Simulation summary

Within PBEsol on HSE06 geometries, Ir on Ga's site in beta-Ga2O3 [C2/m] (charge +1, spin 1/2, on the Ga site with 6 O at a mean 2.00 Å, about Cs symmetry, nucleus: O with 2 Ga at 1.88 Å and 1 Ir at 1.95 Å, 1.95 Å from the atom with the most spin) is found to have an isotropic ¹⁷O hyperfine coupling a of -9.74 MHz, an axial ¹⁷O hyperfine coupling b (A∥ = a + 2b) of -24.3 MHz, a quadrupole coupling eQVzz/h of ¹⁷O of 4.79 MHz and a net spin on the atom (in its Voronoi cell) of 0.153 electrons.

CH2OH adsorbed on Rh(211) precovered with 9.4 CO per nm² (1.07 nm² cell) was studied in rev-vdW-DF2 (remark: this method missed its lab check on clean surfaces), where its formation energy (against CH4(g), H2O(g) and H2(g)) equals 1.38 eV and its change in adsorption energy from the clean surface (positive if weaker) equals 0.82 eV.

an antiparallel bilayer of CdI2-type ZnBr2 on SnS2 sliding from AbC AcB to AbC BaC stacking (stacking notation starts at the bottom, capitals mark anions, common in-plane lattice imposed on the layers) was studied in LDA (remark: not checked against measurements; the LDA lacks long-range dispersion), where its interlayer binding energy (in AbC AcB stacking) equals 8.72 meV/Å².

the reaction of SiClI2CH3 with HI to form SiClI3 and CH4 in the gas phase was studied in PW6B95-D3(BJ)//ωB97X-D3(BJ) (remark: the same calculation in ωB97M-V missed its lab check on activation energies), where its activation enthalpy at 298 K (from separated reactants, singlet path) equals 198.4 kJ/mol.

Within RPBE//rev-vdW-DF2, the reaction Ir(CH2CHCH2)3* → Ir(CH2CHCH2)2(CH2CCH2)* + H* on Ir(211) precovered with 2.2 CH2CHCH2 per nm² (1.82 nm² cell) is found to have an energy of the transition state relative to the gas-phase reactant of 2.04 eV and an energy of the transition state less that on the clean surface, both relative to the gas of 3.43 eV.

A surface Cu atom (bonded to 9 Cu, and to N of the adsorbate; 0.1 Å above the adsorbate-free surface's top heavy atom) beside intact adsorbed SiH3(NEt2) on clean Cu(111) (at a coverage of 1.14/nm²) was studied in r2SCAN on r2SCAN+rVV10 geometries, where its Bader charge of Cu (ground state) equals 0.13 e and its Bader charge of Cu (with the core hole, counting its charge) equals 0.63 e.

A silicon-on-zirconium substitution paired with a lanthanum-on-zirconium substitution in m-ZrO2 (charge 0, spin 1/2, about C1 symmetry, nucleus: Zr with 7 O at 2.06 to 2.28 Å, 2.19 Å from the atom with the most spin) was studied in DD-PBE0 on HSE06 geometries (remark: a lower, rearranged state exists), where its quadrupole coupling eQVzz/h of ⁹¹Zr equals 12.2 MHz and its net spin on the atom (in its Voronoi cell) equals -0.002 electrons.

an O vacancy with added NH near the interface of amorphous HfO2 on amorphous In2O3 (1.3 angstroms inside the In2O3 (amorphous) from interface 1) was studied in TASK (remark: one site in one model; one charge is only metastable; the glass itself may hold the carrier; the passivant doesn't stay bonded at the defect; the defect moves or rebonds away from this site; a nearby site is lower; a lower state of another sort isn't counted; includes a wider rearrangement of the stack; an unsure charge correction; its depth differs with its charge; the same calculation in HSE06 missed its lab check), where its transition level above valence band of amorphous In2O3 (+5/+4) equals 2.57 eV.

Within HSE06, a Si atom (bonded to 5 O at 1.65 to 1.83 Å; 2.3 Å from the defect's centre; 1.1 Å into the amorphous SiO2 from the interface) at interstitial H (charge +1; 1.5 Å into the amorphous SiO2 from the interface) in a stack of m-HfO2(001)/a-SiO2 heterostructure (remark: one small model of the interface) is found to have an intrinsic-atomic-orbital (IAO) charge of Si (ground state) of 1.73 e.

Within r²SCAN, an O atom (bonded to 4 Zn; 3.02 Å from the defect) at an O vacancy with one H 4.1 Å away (charge -1; as H on metal; the missing O was bonded to 1 In and 3 Zn; the metals nearest to the vacant site are In at 1.4 Å, Zn at 1.8 Å, Zn at 2.1 Å, Zn at 2.7 Å and Zn at 3.3 Å) in amorphous indium zinc oxide with an atomic In:Zn ratio of 1:3 (remark: not checked against measurements; a learned potential made the glass; it may ionize in a larger cell; metals trap two of the electrons, and in HSE06 such forms are almost never as stable as charge +1; without the cell's charged background, about 0.2 eV higher per unit of positive charge; with the core hole its sign may differ) is found to have an initial-state O 1s binding-energy shift (relative to its element's mean in the defect-free film) of -0.42 eV and an initial-state O 1s binding-energy shift (relative to the same atom without the defect) of 0.12 eV.

Within LDA, Sc-doped tetragonal (P42/nmc) Hf0.75Zr0.25O2 with Sc on 6.25% of cation sites and compensating vacancies on 1.56% of O sites (0 GPa, Hf23Zr7Sc2O63 quasirandom supercell, single configuration) (remark: the same calculation in r2SCAN+rVV10 missed its lab check) is found to have an energy relative to the polar Pca21 phase of 30.3 meV per formula unit.

Within PBEsol (partly with r2SCAN force constants) + T-matrix and Boltzmann transport, a substitutional tellurium atom in diamond-cubic Ge [Fd-3m] (electrically neutral) (remark: the same calculation in r2SCAN missed its lab check; from a small supercell, whose images affect the defect strongly; the host's gap nearly or wholly closes in this functional; the force constants are rough) is found to have a lattice thermal conductivity at 300 K (1e17 defects/cm³) of 49.9 W/(m K), a lattice thermal conductivity at 300 K (1e18 defects/cm³) of 49.5 W/(m K), a lattice thermal conductivity at 300 K (1e19 defects/cm³) of 46.6 W/(m K), a lattice thermal conductivity at 300 K (1e20 defects/cm³) of 33.8 W/(m K) and a lattice thermal conductivity at 300 K (1e21 defects/cm³) of 14.9 W/(m K).

Within r2SCAN on a learned potential's geometries, an excess helium atom in a-MoN (average over simulation cells) (remark: a learned potential made the glass; too high, as those sites weren't relaxed in DFT) is found to have a median energy of its other sites above the most stable of 2.05 eV.

An N atom (bonded to 2 C, and to Pt of the surface) of intact adsorbed pyridine on clean Pt(111) (at a coverage of 0.94/nm²) was studied in r2SCAN ΔSCF on r2SCAN+rVV10 geometries (remark: not checked against measurements), where its core-level N 1s binding-energy shift (relative to N bonded to 2 C in gaseous pyridine, after adding the adsorbate-free surface's work function) equals -0.91 eV, its initial-state part of the N 1s shift (relative to N bonded to 2 C in gaseous pyridine, after adding the adsorbate-free surface's work function) equals 2.48 eV and its final-state (screening) part of the N 1s shift (relative to N bonded to 2 C in gaseous pyridine, after adding the adsorbate-free surface's work function) equals -3.39 eV.

An O atom (bonded to 2 Al at 1.78 to 1.81 Å and 1 In at 2.15 Å; 4.8 Å from the defect's centre; 1.2 Å into the amorphous Al2O3 from the interface) at an In dangling bond (backed by two P and one O) (charge +1; 0.9 Å into the InP from the interface) in a stack of Al2O3-covered, indium-terminated InP(001) was studied in HSE06 ΔSCF (remark: atoms' shifts narrowly missed their lab check; one small model of the interface; includes a wider rearrangement of the stack), where its core-level O 1s binding-energy shift (relative to the same atom without the defect) equals 0.73 eV.

A nickel-on-titanium substitution in rutile TiO2 (charge +1, spin 1/2, about C1 symmetry, nucleus: Ti with 6 O at 1.82 to 2.24 Å, 2.24 Å from the atom with the most spin) was studied in HSE06 (remark: hardly checked against measurements for such a metal; this charge is never the stable one; the ground state is unsure), where its principal ⁴⁷Ti hyperfine value (smallest in size) equals 1.88 MHz, its principal ⁴⁷Ti hyperfine value (middle in size) equals 2.09 MHz, its principal ⁴⁷Ti hyperfine value (largest in size) equals 2.12 MHz and its core-polarization part of the isotropic ⁴⁷Ti hyperfine coupling equals -0.67 MHz.

Within G0W0@ωB97X-D3(BJ)//ωB97X-D3(BJ), gaseous Nb(NtBu)Br (name: bromo(tert-butylimido)niobium) (remark: not checked against measurements) is found to have a binding energy of occupied level 7 (counted from the highest, with levels of like energy grouped) of 11.3 eV, a binding energy of occupied level 8 (counted from the highest, with levels of like energy grouped) of 12.3 eV, a binding energy of occupied level 9 (counted from the highest, with levels of like energy grouped) of 12.4 eV, a binding energy of occupied level 10 (counted from the highest, with levels of like energy grouped) of 13.1 eV, a binding energy of occupied level 11 (counted from the highest, with levels of like energy grouped) of 13.9 eV and a binding energy of occupied level 12 (counted from the highest, with levels of like energy grouped) of 15.2 eV.

Within LAK on r2SCAN geometries, an In atom (bonded to 5 O; 3.38 Å from the defect) at interstitial H (charge +1; as a hydroxyl; nearest metals Zn at 2.5 Å, In at 2.7 Å, Zn at 2.7 Å, In at 2.8 Å and Ga at 3.1 Å) in amorphous In-Ga-Zn-O (In:Ga:Zn = 2:3:1) (remark: such values missed their lab check, which had only other elements; a learned potential made the glass; includes a lasting rearrangement of the glass) is found to have a quadrupole coupling C_Q of ¹¹⁵In of 222 MHz.

Within r2SCAN+rVV10, a single Ag adatom on bare RuAl(110) (unreacted with the surface) (remark: this method missed its lab check; the program warned about an electronic state; the slab's magnetism may be an artefact) is found to have a binding energy against the free atom (positive if bound) of 2.78 eV.

Within HSE06, interstitial O near the interfaces of the Hf0.5Zr0.5O2/SiO2/Si(001) structure (within the amorphous SiO2 layer, 0.9 Å from its boundary with the upper (001) face of Si (interface 1), q = +1: bound to 2 Si, q = -2: bound to 2 Si) (remark: one site in one model; one charge is only metastable; its rebonding leaves an atom further out short of a bond; the defect moves or rebonds away from this site; not converged with the cell's size; its depth differs with its charge; this method missed its lab check; includes rebonding) is found to have a mass-weighted displacement ΔQ between the charge states (-1/-2) of 23.6 amu^½ Å.

A manganese-on-gallium substitution in zincblende GaAs [F-43m] (charge -1, spin 5/2, about Td symmetry, nucleus: Mn with 4 As at 2.51 Å, part of the defect and with the most spin) was studied in HSE06 (remark: transition-metal guests' couplings missed their lab check; the orbital term is left out, and may be large), where its principal ⁵⁵Mn hyperfine value (smallest in size) equals -67.5 MHz, its principal ⁵⁵Mn hyperfine value (middle in size) equals -67.5 MHz, its principal ⁵⁵Mn hyperfine value (largest in size) equals -67.5 MHz and its core-polarization part of the isotropic ⁵⁵Mn hyperfine coupling equals -224 MHz.

Within rev-vdW-DF2, Sn_Si in TiSi(210) (Si/Ti-terminated, site depth 0.7 Å) (axes b < c < a) is found to have a height of Sn above the clean surface's top atoms of -0.03 Å, a displacement of Sn from the lattice site of 0.65 Å, a distance from Sn to the nearest Si of 2.53 Å, a distance from Sn to the nearest Ti of 2.62 Å, a Bader charge of Sn of -0.70 e and a largest displacement of a host atom of 0.17 Å.

Within r²SCAN, a Ga atom (bonded to 4 O; 3.20 Å from the defect) (the higher in shift of 2 such) at an O vacancy holding one H (charge +1; as H on metal; the missing O was bonded to 3 Ga; nearest metals Ga at 1.8 Å, Ga at 1.8 Å, Ga at 3.3 Å, Ga at 3.4 Å and Ga at 3.4 Å) in amorphous In-Ga-Zn-O (In:Ga:Zn = 1:3:2) (remark: not checked against measurements; a learned potential made the glass; without the cell's charged background, about 0.2 eV higher per unit of positive charge; with the core hole its sign may differ) is found to have an initial-state Ga 1s binding-energy shift (relative to its element's mean in the defect-free film) of 0.04 eV and an initial-state Ga 1s binding-energy shift (relative to the same atom without the defect) of -0.21 eV.

Within r²SCAN, an In atom (neighbours O at 2.08, 2.11, 2.14, 2.17 and 2.21 Å; nearest metal Zn at 3.00 Å; 2.44 Å from the defect) at an O vacancy (charge +2; the missing O was bonded to 3 In and 1 Zn; nearest metals Zn at 2.2 Å, In at 2.4 Å, In at 2.5 Å, In at 2.6 Å and In at 3.0 Å) in amorphous In-Ga-Zn-O (In:Ga:Zn = 5:1:3) (remark: such values missed their lab check, which had only other elements; a learned potential made the glass) is found to have a quadrupole coupling C_Q of ¹¹⁵In of 202 MHz and a field-gradient asymmetry η of 0.48.